## gallium(III) nitride (GaN), B$_{Ga}$-Ga$_{i}$ complex, lowest formation energy configuration for each q
HSE06 results
remark: not checked against measurements
lowest principal elastic dipole moment at charge 0 (positive sign: defect expands the lattice): 16.3 eV
median of the three elastic dipole tensor eigenvalues for the defect with charge 0 (positive when the crystal tends to expand): 18.8 eV
elastic dipole tensor, max. principal value (q = 0, > 0 for expansion): 23.5 eV

## tantalum monocarbide (TaC) (space group Fm-3m, #225), vacancy-mediated Ca diffusion, on the Ta sublattice, in a pair with one Ta vacancy
RPBE on r2SCAN geometries results
remark: not checked against measurements; a saddle isn't fully relaxed; activation energies built on it missed their lab check
E$_{m}$ (3D): 5.27 eV
highest saddle-point energy for solute jumps, relative to the most stable solute–vacancy pair: 4.05 eV

## alpha-cristobalite SiO$_{2}$ (101) surface carrying 4.9 × 10¹⁴ single silanols/cm², band of the skeletal bend at CH bonded to two C and Ru (mixed with the antisymmetric Ru-C stretch of CH bonded to two C and Ru; the lower in wavenumber of 2 such; 2 modes per cell) at the reacting site before the step O-Ru(C5H5)* + HCOOH → O-Ru(O2CH)* + CpH (earlier: RuCp2 binds at O-H and loses Cp as CpH), computational cell 1.6 nm² in area
r2SCAN+rVV10 results
remark: such values missed their lab check in r2SCAN+rVV10
mean harmonic wavenumber weighted by IR intensity: 584 cm^-1
harmonic frequency with H replaced by D: 518 cm^-1

## Al substitutional at the W site of freestanding single-layer 2H-WS$_{2}$
HSE06 results
remark: a charge is only barely stable; such values missed their lab check
trap level E$_{t}$ − E$_{v}$ (-2/-1): 2.24 eV
trap depth E$_{c}$ − E$_{t}$ (-2/-1): 0.12 eV
ε(-1/-2) vs. vacuum: -3.88 eV

## reaction Si2Cl6* → 2 SiCl3* on Si-terminated tetragonal MoSi2(112) precovered with 2.4 (CH3)3CN per nm², slab area 1.65 × 10⁻¹⁴ cm² per cell
harmonic transition-state theory on r2SCAN+rVV10//rev-vdW-DF2 results
remark: the same calculation in rev-vdW-DF2 missed its lab check on clean surfaces' barriers; only an estimate, as no saddle converged; may be too fast, as any rise to the separated fragments isn't counted
log10(k$_{f}$/s⁻¹) at 200 °C: -6.4
log10(k$_{f}$/s⁻¹) at 300 °C: -2.7
log10(k$_{f}$/s⁻¹) at 400 °C: -0.2
log10(reaction probability per collision from the gas) at 300 °C, site blocking by the layer ignored: -15.5

## N$_{2}$H$_{4}$* on Rh(111) with C5H5 preadsorbed at 1.9 nm⁻², slab area 1.57 × 10⁻¹⁴ cm² per cell
optB88-vdW//rev-vdW-DF2 results
remark: the same calculation in rev-vdW-DF2 missed its lab check on clean surfaces
energy of adsorption (negative = exothermic): -1.23 eV

## Cu (space group Fm-3m), randomly placed Nb atoms on Cu sites, 12.0 per 100 lattice sites
PBEsol results
crystal density: 9.11 g cm⁻³
(V − V$_{perfect}$)/V$_{perfect}$ at equal number of lattice sites (uncertainty ≥ 0.5 pp): 8.5 %

## C_O in the Ti$_{3}$AlC(001)/m-HfO$_{2}$(001)/Ti$_{3}$AlC(001) stack, in the m-HfO$_{2}$ dielectric, 9.2 Å from the terminating plane of the electrode at interface 1, first shell of 3 Hf, density per area 7.5×10¹³ cm⁻²
r2SCAN results
remark: one site in one model
defect charge state q at the Fermi level of the electrode: -2 e
ΔN$_{Bader}$ of the electrode due to the defect (positive for electrons gained): -0.21
Bader partial charge of C: -1.93 e
C–Hf bond length, the shortest bond of the C atom: 2.090 Å